Simulation summary

| compound | system | functional | remark | result |
|---|---|---|---|---|
| loss of one O atom from adsorbed CCHCHCO to the Rh(111) surface, leaving CCHCHC* and O*, at an oxygen precoverage of 6.0 atoms per nm² | in-plane cell area 1.01 nm² | harmonic transition-state theory on r2SCAN+rVV10//rev-vdW-DF2 | the same calculation in rev-vdW-DF2 missed its lab check on clean surfaces' barriers; the layer rearranges into a higher form than its reference, and a lower one may exist; the slab's lower magnetic state isn't used | log10 of the forward rate constant in s⁻¹ at 200 °C -7.7; log10 of the forward rate constant in s⁻¹ at 300 °C -4.1; log10 of the forward rate constant in s⁻¹ at 400 °C -1.6; log10 of the reverse reaction rate per site in s⁻¹ at unit coverages and 300 °C -2.1 |
| surface reaction HCN_ads → CN_ads + H_ads on single-crystal Cu(111) | - | harmonic transition-state theory on optB88-vdW//rev-vdW-DF2 | the same calculation in rev-vdW-DF2 missed its lab check on barriers | log10 of the forward rate constant in s⁻¹ at 200 °C 3.5; log10 of the forward rate constant in s⁻¹ at 300 °C 5.2; log10 of the forward rate constant in s⁻¹ at 400 °C 6.4; log10 of the reverse reaction rate per site in s⁻¹ at unit coverages and 300 °C 2.1; log10 of the reactive uptake coefficient per gas-surface collision at T = 300 °C -6.8 |